{"compound": "tetragonal RhIrCr2Nb4", "space_group": "P4/mmm", "method": "PBEsol+SOC", "density of states within about 0.2 eV of the Fermi level [states/eV per atom]": 0.721}
{"compound": "tetragonal Bi3InTl2", "space_group": "P4/mmm", "method": "LDA", "density of states within about 0.2 eV of the Fermi level [states/eV per atom]": 0.481}
{"compound": "tetragonal AuCoBa2N", "space_group": "P4/mmm", "system": "(001) plane strained biaxially by -0.5%", "method": "PBEsol", "density of states within about 0.2 eV of the Fermi level [states/eV per atom]": 0.451, "energy relative to the unstrained cell [meV/atom]": 0.568, "mean in-plane stress, positive in tension [GPa]": -0.727}
{"compound": "tetragonal Al3PtNi4", "space_group": "P4/mmm", "method": "LAK", "density of states within about 0.2 eV of the Fermi level [states/eV per atom]": 0.432}
{"compound": "URhP2", "space_group": "P4/nmm", "method": "r²SCAN", "density of states within about 0.2 eV of the Fermi level [states/eV per atom]": 0.917}
{"compound": "CoPtAgCu", "space_group": "Pmm2", "system": "on the lattice of CoNiAgCu", "method": "PBEsol+SOC", "density of states within about 0.2 eV of the Fermi level [states/eV per atom]": 0.997, "largest spin moment on one atom [μB]": 1.467, "largest orbital moment on one atom, in size [μB]": 0.138}
{"compound": "hexagonal InFe3", "space_group": "P6_3/mmc", "system": "parallel spins", "method": "PBEsol+SOC", "density of states within about 0.2 eV of the Fermi level [states/eV per atom]": 0.619, "largest spin moment on one atom [μB]": 2.243, "largest orbital moment on one atom, in size [μB]": 0.058}
{"compound": "VMnFeZn", "space_group": "F-43m", "method": "r²SCAN", "remark": "doubtful", "density of states within about 0.2 eV of the Fermi level [states/eV per atom]": 0.439, "mean Fermi velocity [10⁵ m/s]": 4.013, "spin polarisation near the Fermi level [%]": 18.12, "largest spin moment on one atom [μB]": 3.408}
{"compound": "tetragonal MnV2", "space_group": "I4/mmm", "method": "TPSS", "density of states within about 0.2 eV of the Fermi level [states/eV per atom]": 0.490, "mean Fermi velocity [10⁵ m/s]": 5.020}
{"compound": "tetragonal FeCrSrP2", "space_group": "I-4m2", "method": "PBEsol", "density of states within about 0.2 eV of the Fermi level [states/eV per atom]": 0.678, "spin polarisation near the Fermi level [%]": -30.44, "shear modulus (Hill average) [GPa]": 46.23, "Young's modulus (Hill average) [GPa]": 117.8, "elastic constant C11 [GPa]": 168.2, "elastic constant C12 [GPa]": 63.91}
{"compound": "orthorhombic Hg3PbTe4", "space_group": "Amm2", "method": "MS1", "density of states within about 0.2 eV of the Fermi level [states/eV per atom]": 0.234}
{"compound": "tetragonal AlNi2AgTe4", "space_group": "I-42m", "system": "in the unit cell of AgZn2AlTe4", "method": "MS-PBEl", "density of states within about 0.2 eV of the Fermi level [states/eV per atom]": 0.788}